Calculated properties

r2SCAN ΔSCF on r2SCAN+rVV10 geometries predicts that a Si atom (bonded to O and 3 C) of intact adsorbed SiMe3(OMe) on clean monoclinic ZrO2(-111) slab (coverage 0.75 per nm²) (remark: not checked against measurements; at best metastable, as a reacted form is lower) has a core-level Si 2p3/2 binding-energy shift (relative to Si bonded to O and 3 C in gaseous SiMe3(OMe)) of 0.35 eV, an initial-state part of the Si 2p3/2 shift (relative to Si bonded to O and 3 C in gaseous SiMe3(OMe)) of 1.39 eV and a final-state (screening) part of the Si 2p3/2 shift (relative to Si bonded to O and 3 C in gaseous SiMe3(OMe)) of -1.04 eV.

PBEsol ΔSCF on HSE06 geometries gives a Si atom (bonded to 3 C at 1.87 to 2.01 Å; 1.8 Å from the defect's centre; 3.5 Å into the 4H-SiC from the interface at the Si face (0001) of 4H-SiC) at a C vacancy (charge 0; 3.8 Å into the 4H-SiC from the interface at the Si face (0001) of 4H-SiC) in a stack of SiO2 on 4H-SiC(0001) and (000-1) (remark: atoms' shifts narrowly missed their lab check; one small model of the interface; the frozen core made Si's shifts 12% too large in test molecules) a Si 2p BE shift (reference: mean peak position inside defect-free 4H-SiC) of -0.08 eV, a Si 2p ΔBE (initial-state part, ref. mean BE inside 4H-SiC without the defect) of 0.43 eV and a core-hole relaxation contribution to the Si 2p chemical shift vs. the defect-free 4H-SiC interior average of -0.51 eV.

rev-vdW-DF2 gives the band of the skeletal bend at SiH2 bonded to N and O (mixed with the skeletal bend at C bonded to three C and N; rock of CH3 bonded to C; one mode per cell) at the reacting site before the step O-H* + O-SiH2(NHtBu)* → (O)2SiH2* + tBuNH2 (earlier: SiH2(NHtBu)2 binds at O-H and loses NHtBu as tBuNH2) on amorphous InGaZnO4 with 6.9 OH/nm² (1.2 nm² cell) (remark: such values missed their lab check in r2SCAN+rVV10; one small patch, and a learned potential made the glass) a harmonic normal-mode frequency of 495 1/cm.

ωB97X-D3(BJ) predicts that gaseous MnCp(CO)(SMe2)⁺ (sextet, cation of: carbonyl(cyclopentadienyl)(dimethyl sulfide)manganese) (remark: a ground state's spin is unsure) has a shortest center-to-ligand Mn-C distance of 2.312 angstrom, a longest Mn(center)–C(ligand) distance of 2.408 angstrom, a distance between the manganese and sulfur atoms of 2.460 angstrom, an angle between the Mn–C bond and the Mn–Cp centroid vector of 122 °, a C–Mn–S interatomic angle of 99 ° and a Cp(centroid)–Mn–S of 139 °.

r2SCAN on r2SCAN+rVV10 geometries predicts that a surface Cu atom (bonded to 9 Cu, and to Zn of the adsorbate; 0.1 Å above the adsorbate-free surface's top heavy atom; one of 2 alike) beside intact adsorbed ZnEt2 on adsorbate-free Cu(111) (coverage 0.67 per nm²) (remark: at best metastable, as a reacted form is lower) has a Q_Bader of Cu (ground state) of 0.02 e and a net Bader charge of the core-ionized copper atom, core-hole charge included of 0.52 e.

HSE06 + one-dimensional multiphonon theory gives Au at the Sn position in rutile SnO2 [P4_2/mnm, no. 136] (net spin 0 μB at charge +1 and 1 μB at charge 0) (remark: the carrier changes its orbital on the way; from an extrapolated curve; such values missed their lab check badly, and real capture can be far faster) a direct nonradiative multiphonon electron capture cross section at room temperature, initial charge state +1 of 1.3e-14 cm², a direct nonradiative multiphonon electron capture cross section at T = 150 K, initial charge state +1 of 2.9e-14 cm², a direct nonradiative multiphonon electron capture cross section at T = 450 K, initial charge state +1 of 8.2e-15 cm², an electron capture coefficient C_n at room temperature by direct multiphonon capture, initial charge state +1 of 3.3e-07 cm³/s and an activation energy of the electron capture cross-section near 300 K, charge state +1 of -0.03 eV.

ωB97M-V//ωB97X-D3(BJ) predicts that the homogeneous gas-phase silylation step MoOCl3 + Si2Cl6 → MoO(SiCl3)Cl2 + SiCl4 (remark: not checked against measurements) has an enthalpic barrier at 298 K from infinitely separated reactants along the doublet reaction path of 164.9 kJ mol⁻¹.

r2SCAN-D4//ωB97X-D3(BJ) predicts that the reactant complex of the gas-phase protolysis Cu(iPr-amd) + CH3CH(CH3)OH → Cu(CH3CH(CH3)O) + HiPr-amd (singlet; HiPr-amd: N,N'-diisopropylacetamidine, iPr-amd: N,N'-diisopropylacetamidinate) (remark: not checked against measurements) has a H_rel (298 K, separated reactants as zero) of -109.3 kJ mol⁻¹.

r²SCAN gives the N-for-O substitution in amorphous Ga-Zn oxide with 2 Ga to every 1 Zn (at an O site originally bonded to Ga at 1.83 Å, Ga at 1.84 Å, Zn at 2.02 Å, Fermi level at the conduction band minimum, against ½N2 and ½O2) (remark: a learned potential made the glass; not checked against measurements, and a related check on crystals missed; one site in one model) an energy of formation for charge state +1 of 6.28 eV and an energy of formation for charge state -1 of 4.06 eV.

CCSD(T)//ωB97X-D3(BJ) gives the insertion reaction SiCl(CH3)3 + SiF2 → CH3Si(CH3)2SiClF2 in the gas phase (remark: the same calculation in ωB97M-V missed its lab check on activation energies) a ΔH‡(298 K) relative to separated reactants on the singlet surface of 73.7 kJ mol⁻¹.

r2SCAN+rVV10 predicts that the band of the skeletal bend at N bonded to two Ag and two C (mixed with the rock of CH3 bonded to N; one mode per cell) at the reacting site after the step SiMe3(NMe2) → SiMe3* + NMe2* on adsorbate-free Ag(111) (1.2 nm² cell) (remark: the product may have lower forms) has a proportion of the band due to the named motion of 57 %.

PBEsol on HSE06 geometries predicts that the Si vacancy neighboring F at the O position in zircon (ZrSiO4) (charge 0, spin 1/2, about Cs symmetry) has a sum of F atomic spin populations of 0.00 electrons, a sum of O atomic spin populations of 1.02 electrons, a sum of Si atomic spin populations of 0.00 electrons and a sum of Zr atomic spin populations of -0.02 electrons.

r²SCAN gives an O atom (bonded to 2 In, 1 Ga and 1 Zn at 1.95 to 2.30 Å) (the lower in coupling of 2 such) in amorphous InGaZnO_x (In/Ga/Zn molar ratio 2/1/1) (defect-free, quenched sample 8) (remark: such values missed their lab check; a learned potential made the glass; the sign means little, as η is near 1) a ¹⁷O quadrupole coupling constant (C_Q) of -1.98 MHz and an asymmetry parameter η of the electric field gradient tensor of 0.91.

r²SCAN predicts that interstitial Sc in a-SiN:H with 20 at.% H (mean over cells' lowest sites) (remark: not checked against measurements; the glass is a bond-switching model; the guest binds to a flaw of the glass in some cells) has an ε(3+/+) − E_v of 0.75 eV and an ε(+/0) − E_v of 3.01 eV.

DD-r2SCAN predicts that the Si vacancy neighboring S at the C position in 4H-SiC [P6_3mc, no. 186] (on the hexagonal site of Si and the quasi-cubic site of C, net spin 1 μB at charge +1 and 2 μB at charge 0) (remark: the spin is unsure; may be a broken-symmetry spin state; other motions may carry the capture; such barriers missed their lab check, and real ones can be far lower) has a Marcus barrier for electron capture in charge state +1 of 1.72 eV.

r²SCAN predicts that Sb on the Si site at the (101) twin boundary in MnP-type NiSi (substituting for Si 1.8 Å from the boundary plane, one solute atom per 1.01 nm²) (remark: not checked against measurements; may depend strongly on the coverage) has a bulk-to-segregation-site energy difference for the solute, substitutional in bulk NiSi as reference (negative = exothermic segregation) of -0.37 eV.